1. Mo(110), with half a layer of O in threefold hollows (2×1), gain peak (mostly the C-H stretch of CH3 bonded to N; the higher in wavenumber of 2 such) in the infrared difference spectrum (after less before, reacting groups only, field normal to the surface, 20 cm-1 line width) of the step SiMe3(NMe2) → SiMe3* + NMe2*, 1.1 nm² cell: r2SCAN+rVV10 (remark: such values missed their lab check in r2SCAN+rVV10; the product may have lower forms) harmonic wavenumber 2995 cm-1
2. Ta (space group Im-3m), Ta-site Sc at an edge dislocation with b ∥ ⟨100⟩, Burgers vector ⟨100⟩, line along ⟨011⟩, glide plane (011), one defect per 9.3 Å of line: r2SCAN on PBEsol geometries (remark: this method missed its lab check) binding energy to the dislocation (positive if they attract) 1.47 eV
3. SrHfO3 in the perovskite structure with 1 Mg and 2 La substituting for Hf and Sr, respectively, per 8 f.u., lowest arrangement found, stress-free, space group P1, pseudocubic axes a ≤ b ≤ c: r2SCAN+rVV10 (remark: this method missed its lab check) soft-mode frequency along b 235 cm-1, soft-mode frequency along c 149 cm-1, soft-mode share of the ionic permittivity along a 0.18, soft-mode share of the ionic permittivity along b 0.13, soft-mode share of the ionic permittivity along c 0.14
4. Ni2Si (space group Pnma), B bound to the Si vacancy: PBEsol on rescaled r2SCAN geometries (remark: not checked against measurements) log10 of the vacancies per host atom needed to trap half of the B (100 °C) -42.2, log10 of the vacancies per host atom needed to trap half of the B (400 °C) -23.7, log10 of the vacancies per host atom needed to trap half of the B (800 °C) -15.2
5. amorphous In-Ga-Zn-O (In:Ga:Zn = 2:3:1), Ga atom (bonded to 4 O and 1 H; to 5 O without the defect; 1.85 Å from the defect) at interstitial H (charge -1; as H on metal; nearest metals In at 1.8 Å, Ga at 1.9 Å, In at 2.5 Å, Zn at 2.6 Å and In at 3.2 Å): r2SCAN (remark: such values missed their lab check; a learned potential made the glass; usually not the lowest form at this charge) quadrupole coupling C_Q of ⁷¹Ga 27.3 MHz, field-gradient asymmetry η 0.10
6. monoclinic HfO2, La on the Hf site adjacent to Cu at an interstitial site, net spin 0 μB at charge +2 and 1 μB at charge +1, in a metastable form at charge +1: HSE06 transition level above valence band (+2/+1) 0.97 eV, transition level below conduction band (+2/+1) 4.75 eV
7. α-Ge, Al on a lattice site adjacent to Al on a lattice site, net spin 1 μB at charge -1 and 0 μB at charge -2: HISS (remark: the pair isn't bound at some charges; such barriers missed their lab check, and real ones can be far lower) classical capture barrier from the configuration-coordinate curves (electron capture at charge -1) 0.12 eV, Marcus capture barrier (electron capture at charge -1) 0.16 eV, Marcus capture barrier (hole capture at charge -2) 0.11 eV
8. amorphous Si2N2O surface bearing 1.7 NH2, 3.4 OH and 3.4 NH nm⁻², C atom (bonded to O and 2 C, and to N of the surface) of intact adsorbed acetone, coverage 0.85 per nm²: HSE06 ΔSCF on r2SCAN+rVV10 geometries (remark: its lab check passed, but had no case like this; one small patch, and a learned potential made the glass; the surface is metastable, as it has a lower form) core-level C 1s binding energy (from the vacuum level of the adsorbate-free surface, calibrated to one measured line) 292.82 eV
9. shorted metal-ferroelectric-metal structure of Pca2_1 Hf0.5Zr0.5O2(001) with N-terminated TiN(111) as top and bottom electrodes, 6 cation planes thick, ordered alloy, rock-salt TiN strained to fit the film, abrupt single-domain model, polarization counted from cubic fluorite, planes counted from the interface that the polarization points away from: r2SCAN+rVV10 (remark: not checked against measurements; an electrode reconstructed) density of states at the Fermi level in cation plane 1 0.00018 per eV per cation, density of states at the Fermi level in cation plane 2 9.7e-06 per eV per cation, density of states at the Fermi level in cation plane 3 4e-06 per eV per cation, density of states at the Fermi level in cation plane 4 3.2e-05 per eV per cation, density of states at the Fermi level in cation plane 5 0.00028 per eV per cation, density of states at the Fermi level in cation plane 6 0.0043 per eV per cation
10. bare (111)-oriented Ir, band of the symmetric C-H stretch of CH3 bonded to Si (2 modes per cell) at the reacting site after the step SiMe3* → SiMe2* + Me* (earlier: SiMe3(NMe2) dissociates at its bond to NMe2), 1.0 nm² cell: rev-vdW-DF2 (remark: such values missed their lab check in r2SCAN+rVV10; the product may have lower forms) harmonic wavenumber (intensity-weighted mean) 2896 cm-1
11. amorphous In-Ga mixed oxide with a molar In-to-Ga ratio of 3:1, O atom (bonded to 4 In at 2.07 to 2.32 Å), defect-free, quenched sample 6: LAK on r2SCAN geometries (remark: such values missed their lab check; a learned potential made the glass; the sign means little, as η is near 1) quadrupole coupling C_Q of ¹⁷O 1.95 MHz
12. bare RuAl(110), C atom (bonded to H, 2 C and Ru; C-C 1.42 to 1.43 Å, C-Ru 2.22 Å; one of 3 alike) of intact adsorbed Ru(EtCp)2, coverage 1.00 per nm²: RPBE ΔSCF on r2SCAN+rVV10 geometries (remark: not checked against measurements; partly dissociated, with a bond stretched by over 18%; at best metastable, as a reacted form is lower; a charge-transfer final state, so the main line may lie higher) core-level C 1s binding-energy shift (relative to C bonded to H, 2 C and Ru in gaseous Ru(EtCp)2, a mean over 3 such atoms, after adding the adsorbate-free surface's work function) -0.35 eV